Simulation summary

interstitial O atom beneath the Al3Ta(110) surface with Al termination, least strongly bound atom of the O adlayer (10.0 nm⁻², 7 per cell), lowest-energy site at a depth of 2.15 to 5 Å, other adatoms remaining on the surface by r²SCAN+rVV10 on rescaled rev-vdW-DF2 geometries (remark: the same calculation in rev-vdW-DF2 missed its lab check on pure metals; reference state: metastable, as a structure with one of the layer's atoms under the surface lies lower) → E − E(O on surface) 2.11 eV
atomic oxygen occupying a subsurface interstice of nickel/silicon-terminated NiSi(111), axes b < a < c, the most weakly bound atom of an adsorbed layer of 10.4 O atoms/nm² (8 per cell), with the others left on the surface, most stable site up to 2.15 Å deep by r²SCAN+rVV10 on rescaled rev-vdW-DF2 geometries (remark: the same calculation in rev-vdW-DF2 missed its lab check on pure metals; the layer reconstructs the surface, and other reconstructions may be lower; metastable, as a structure with another adatom moved lies lower) → E − E(O on surface) 0.63 eV
interstitial O atom beneath the Al3Ti(110) surface with Al termination, least tightly bound of 4 adsorbed O per cell (5.7 per nm²), incorporated at its most favorable site up to 2.15 Å into the slab, with the others kept on the surface by r²SCAN+rVV10 on rescaled rev-vdW-DF2 geometries (remark: the same calculation in rev-vdW-DF2 missed its lab check on pure metals; reference state: metastable, as a structure with another adatom moved lies lower) → E − E(O on surface) 0.39 eV
subsurface interstitial O under the Rh(111) surface, the most weakly bound atom of an adsorbed layer of 10.6 O atoms/nm² (6 per cell), with the others left on the surface, most stable site 2.15 to 4.3 Å deep by RPBE on rescaled rev-vdW-DF2 geometries (remark: the same calculation in rev-vdW-DF2 missed its lab check on pure metals) → E − E(O on surface) 2.16 eV
O at a subsurface interstitial site of Si-terminated tetragonal WSi2(112), least strongly bound atom of the O adlayer (9.7 nm⁻², 8 per cell), lowest-energy site at a depth of 2.15 to 4.3 Å, other adatoms remaining on the surface by BEEF-vdW on rescaled rev-vdW-DF2 geometries (remark: the same calculation in rev-vdW-DF2 missed its lab check on pure metals; the layer reconstructs the surface, and other reconstructions may be lower) → E − E(O on surface) 4.52 eV
atomic oxygen occupying a subsurface interstice of aluminum/nickel-terminated NiAl(110), least strongly bound atom of the O adlayer (5.7 nm⁻², 4 per cell), lowest-energy site at a depth of 2.15 to 4.3 Å, other adatoms remaining on the surface by rev-vdW-DF2 (remark: this method missed its lab check on pure metals; reference state: metastable, as a structure with another adatom moved lies lower) → E − E(O on surface) 2.10 eV